{"formula": "free-standing (100) nanosheet of β-Ga2O3 (C2/m) containing 6 layers of cations", "case": "indexed on a 12.2 × 3.0 × 5.8 Å cell, 2×1 supercell, clean, 1 Sc substituting for Ga per 35 Å² cell in the second cation layer", "xc": "one-shot HSE06 on r2SCAN+rVV10 orbitals and geometries", "remark": "not checked against measurements; the k-mesh can miss a band edge", "ionisation energy (face near the dopants) [eV]": 8.01, "ionisation energy (far face) [eV]": 8.18, "electron affinity (face near the dopants) [eV]": 3.94, "electron affinity (far face) [eV]": 4.11, "calculated band gap (counting any surface states) [eV]": 4.1}